{"formula": "the reactant complex of the gas-phase oxidative addition Ni(PF3)3 + SiH2Cl2 → Ni(SiH2Cl)Cl(PF3)3", "case": "singlet", "xc": "ωB97X-D3(BJ)", "ΔS(298 K, 1 bar) relative to separated reactants [J/(mol K)]": -173.1, "r_Ni–H (extra reactant–reactant bond) [Å]": 1.54, "MBO(Ni–H) for the additional bond between reactants 1 and 2": 0.43, "sum of Hirshfeld atomic charges Σq over the fragment from reactant 1 [e]": 0.07}
{"formula": "the product complex of the gas-phase reaction Al(CH3CH(CH3)O)(CH3)2 + HOSiH2OSiH2OH → Al(OSiH2OSiH2OH)(CH3)2 + CH3CH(CH3)OH", "case": "singlet; second reactant: a molecular model of a pair of neighbouring silanols; surface modeled: silica", "xc": "ωB97X-D3(BJ)", "ΔS(298 K, 1 bar) relative to separated reactants [J/(mol K)]": -220.1, "sum of Hirshfeld atomic charges Σq over the fragment from reactant 1 [e]": 0.12}
{"formula": "the product complex of the gas-phase silylation Rh(EtCp)(CO)2 + SiH4 → Rh(SiH3)(CO)2 + EtCpH", "case": "singlet; EtCpH: 1-ethylcyclopentadiene", "xc": "ωB97X-D3(BJ)", "ΔS(298 K, 1 bar) relative to separated reactants [J/(mol K)]": -160.5, "sum of Hirshfeld atomic charges Σq over the fragment from reactant 1 [e]": 0.15}
{"formula": "product complex for the gas-phase ligand-exchange reaction RuCl2(CO)3 + Si2H6 → RuHCl(CO)3 + SiH3SiH2Cl", "case": "total electron spin 0", "xc": "ωB97X-D3(BJ)", "ΔS(298 K, 1 bar) relative to separated reactants [J/(mol K)]": -164.5, "sum of Hirshfeld atomic charges Σq over the fragment from reactant 1 [e]": -0.01}
{"formula": "reaction intermediate of ZrF4 + AlH(CH3)2 → ZrHF3 + Al(CH3)2F (ligand exchange, gas phase)", "case": "total spin 0, having both the existing and the new bonds", "xc": "ωB97X-D3(BJ)", "ΔS(298 K, 1 bar) relative to separated reactants [J/(mol K)]": -153.4, "r_Zr–Al (extra reactant–reactant bond) [Å]": 3.02, "MBO(Zr–Al) for the additional bond between reactants 1 and 2": 0.17, "sum of Hirshfeld atomic charges Σq over the fragment from reactant 1 [e]": -0.05}
{"formula": "encounter complex of RhCl(CO)2 and SiH2Cl2 en route to the oxidative-addition product Rh(SiH2Cl)Cl2(CO)2 in the gas phase", "case": "total electron spin 0", "xc": "ωB97X-D3(BJ)", "ΔS(298 K, 1 bar) relative to separated reactants [J/(mol K)]": -168.3, "r_Rh–H (extra reactant–reactant bond) [Å]": 1.60, "MBO(Rh–H) for the additional bond between reactants 1 and 2": 0.62, "r_Cl–Si (extra reactant–reactant bond) [Å]": 2.92, "MBO(Cl–Si) for the additional bond between reactants 1 and 2": 0.13, "sum of Hirshfeld atomic charges Σq over the fragment from reactant 1 [e]": 0.09}
{"formula": "reactant complex of the gas-phase reaction CoCp(CO) + B(OH)(OSiH3)2 → CoH(OB(OSiH3)2)Cp(CO)", "case": "triplet; second reactant: a molecular model of boron's hydroxyl; surface modeled: silica", "xc": "ωB97X-D3(BJ)", "ΔS(298 K, 1 bar) relative to separated reactants [J/(mol K)]": -186.1, "r_Co–Si (extra reactant–reactant bond) [Å]": 2.91, "MBO(Co–Si) for the additional bond between reactants 1 and 2": 0.17, "r_Co–H (extra reactant–reactant bond) [Å]": 1.90, "MBO(Co–H) for the additional bond between reactants 1 and 2": 0.17, "sum of Hirshfeld atomic charges Σq over the fragment from reactant 1 [e]": -0.09}
{"formula": "product complex of the gas-phase ligand exchange TiCpCl3 + Al(CH3)3 → Ti(CH3)CpCl2 + Al(CH3)2Cl", "case": "total electron spin 0", "xc": "ωB97X-D3(BJ)", "ΔS(298 K, 1 bar) relative to separated reactants [J/(mol K)]": -206.2, "r_Cl–Al (extra reactant–reactant bond) [Å]": 2.28, "MBO(Cl–Al) for the additional bond between reactants 1 and 2": 0.59, "sum of Hirshfeld atomic charges Σq over the fragment from reactant 1 [e]": 0.08}